First-principles data

Task: estimate the r²SCAN result for ordered Au2As2.5P0.5 (space group Cm, monoclinic).
Answer: average bond length from P to its 3 closest atoms 2.357 Å and average bond length from As to its 3 closest atoms 2.424 Å